Computed values

With DFT-r2SCAN, we obtain for UMn4B4 in No. 71 a crystallographic density Dx of 9.09 g/cm3, a decomposition energy (negative if stable) of 104 meV per atom, a crystal binding energy relative to isolated atoms of 5.12 eV/atom and a total DOS at the Fermi energy of 0.59 per eV per atom. Calculations on CsAlO2 in No. 64 with DFT-r2SCAN yield a crystallographic density Dx of 4.29 g/cm3 and a decomposition energy (negative if stable) of 34 meV per atom. With DFT-r2SCAN, we obtain for UPt2Ge2 in No. 129 a crystallographic density Dx of 13.67 g/cm3, a decomposition energy (negative if stable) of -46 meV per atom, a crystal binding energy relative to isolated atoms of 5.67 eV/atom and a total DOS at the Fermi energy of 0.46 per eV per atom. With DFT-PBE, we obtain for ZrVIr6 in No. 123 a crystallographic density Dx of 18.03 g/cm3, a decomposition energy (negative if stable) of 10 meV per atom, a crystal binding energy relative to isolated atoms of 7.56 eV/atom and a total DOS at the Fermi energy of 0.58 per eV per atom. Calculations on TiBeSi2 in No. 139 with DFT-r2SCAN yield a crystallographic density Dx of 3.60 g/cm3, a crystal binding energy relative to isolated atoms of 4.75 eV/atom and a total DOS at the Fermi energy of 0.24 per eV per atom. With DFT-r2SCAN, we obtain for ordered Ba0.5Ca0.5Ga2O4 in No. 44 a crystallographic density Dx of 4.97 g/cm3, a decomposition energy (negative if stable) of -10 meV per atom and a crystal binding energy relative to isolated atoms of 5.20 eV/atom. Calculations on FeTiO2 in No. 166 with r2SCAN+rVV10 yield a crystallographic density Dx of 5.80 g/cm3, a decomposition energy (negative if stable) of 574 meV per atom, a crystal binding energy relative to isolated atoms of 5.85 eV/atom and a total DOS at the Fermi energy of 0.56 per eV per atom. Calculations on Cr3O4(OH)2 in No. 12 with DFT-r2SCAN yield a crystallographic density Dx of 4.53 g/cm3, a decomposition energy (negative if stable) of 0 meV per atom, a crystal binding energy relative to isolated atoms of 4.93 eV/atom and a total DOS at the Fermi energy of 0.15 per eV per atom. Calculations on Be3As2 in I41/acd with r2SCAN+rVV10 yield a crystallographic density Dx of 3.99 g/cm3, a decomposition energy (negative if stable) of -29 meV per atom and a crystal binding energy relative to isolated atoms of 3.73 eV/atom. Calculations on double perovskite Ca2NiWO6 with DFT-r2SCAN yield a crystallographic density Dx of 6.09 g/cm3, a decomposition energy (negative if stable) of -8 meV per atom and a crystal binding energy relative to isolated atoms of 6.02 eV/atom. Calculations on Sr2NiIr3 in No. 194 with DFT-r2SCAN yield a crystallographic density Dx of 12.04 g/cm3, a crystal binding energy relative to isolated atoms of 5.16 eV/atom and a total DOS at the Fermi energy of 0.579 per eV per atom. Calculations on Cs3NbSn3Sb2 in No. 63 with DFT-r2SCAN yield a crystallographic density Dx of 4.79 g/cm3, a crystal binding energy relative to isolated atoms of 2.83 eV/atom and a total DOS at the Fermi energy of 0.238 per eV per atom. With DFT-PBE, we obtain for ordered Sn0.5Ge0.5Se in No. 26 a crystallographic density Dx of 5.50 g/cm3, a decomposition energy (negative if stable) of 6 meV per atom and a crystal binding energy relative to isolated atoms of 3.36 eV/atom. Calculations on RbCuThTe3 in No. 63 with r2SCAN+rVV10 yield a crystallographic density Dx of 6.21 g/cm3, a decomposition energy (negative if stable) of -27 meV per atom and a crystal binding energy relative to isolated atoms of 4.30 eV/atom. With DFT-r2SCAN, we obtain for LaPd2In in No. 194 a crystallographic density Dx of 8.76 g/cm3, a decomposition energy (negative if stable) of -21 meV per atom, a crystal binding energy relative to isolated atoms of 4.48 eV/atom and a total DOS at the Fermi energy of 0.49 per eV per atom. Calculations on Co2FeSb3O12 in No. 109 with r2SCAN+U yield a crystallographic density Dx of 6.19 g/cm3 and a decomposition energy (negative if stable) of 21 meV per atom. With DFT-r2SCAN, we obtain for Pd3Sb in No. 139 a crystallographic density Dx of 11.28 g/cm3, a decomposition energy (negative if stable) of 54 meV per atom, a crystal binding energy relative to isolated atoms of 4.08 eV/atom and a total DOS at the Fermi energy of 0.62 per eV per atom. With DFT-r2SCAN, we obtain for Mn5P2Te2 in No. 164 a crystallographic density Dx of 5.55 g/cm3, a crystal binding energy relative to isolated atoms of 3.59 eV/atom and a total DOS at the Fermi energy of 0.034 per eV per atom. With optB86b-vdW, we obtain for ordered NbSe1.5S0.5 in No. 156 a crystallographic density Dx of 5.86 g/cm3 and a total DOS at the Fermi energy of 1.016 per eV per atom. Calculations on ScFe2Ir5 in No. 139 with DFT-PBE yield a crystallographic density Dx of 16.30 g/cm3, a decomposition energy (negative if stable) of 15 meV per atom, a crystal binding energy relative to isolated atoms of 6.66 eV/atom and a total DOS at the Fermi energy of 0.91 per eV per atom. With r2SCAN+rVV10, we obtain for Y2Th2GeTe5 in P2/m a crystallographic density Dx of 6.49 g/cm3, a decomposition energy (negative if stable) of 110 meV per atom and a crystal binding energy relative to isolated atoms of 5.16 eV/atom. With DFT-r2SCAN, we obtain for CeNi2Al5 in No. 71 a crystallographic density Dx of 4.89 g/cm3, a decomposition energy (negative if stable) of -23 meV per atom, a crystal binding energy relative to isolated atoms of 4.52 eV/atom and a total DOS at the Fermi energy of 0.38 per eV per atom. With DFT-PBE, we obtain for LiBF4 in No. 152 a crystallographic density Dx of 1.88 g/cm3, a decomposition energy (negative if stable) of -85 meV per atom and a crystal binding energy relative to isolated atoms of 5.06 eV/atom. Experimentally, it has a density of 1.967 g/cm³. Calculations on SrBeSiO4 in No. 173 with DFT-r2SCAN yield a crystallographic density Dx of 3.72 g/cm3, a decomposition energy (negative if stable) of 2 meV per atom and a crystal binding energy relative to isolated atoms of 6.27 eV/atom.